According to r2SCAN+SOC + Boltzmann transport, CaAg2 [Imma, No. 74] (remark: the same calculation in r2SCAN missed its lab check) has a phonon-limited electrical resistivity along a at 673 K of 13.6 μΩ-cm, a ρ_ph along the b axis at 673 K of 24.9 μΩ-cm, a ρ_ph along the c axis at 673 K of 19.4 μΩ-cm and a direction-averaged phonon-limited resistivity at 673 K of 18.1 μΩ-cm.
At the RPBE + Boltzmann transport level, Ca2Pt2Cd [Immm, No. 71] (remark: the same calculation in r2SCAN missed its lab check) shows a phonon-limited electrical resistivity along a at 673 K of 21.1 μΩ-cm, a ρ_ph along the b axis at 673 K of 22.3 μΩ-cm, a ρ_ph along the c axis at 673 K of 31.6 μΩ-cm and a direction-averaged phonon-limited resistivity at 673 K of 24.2 μΩ-cm.